Simulation summary

ZnCuO2 (P4/mmm) by LDA+U (remark: doubtful: it includes the strain energy of another functional's geometry) => ZnO–CuO mixing energy (Fm-3m endmembers as reference) -1.601 meV atom⁻¹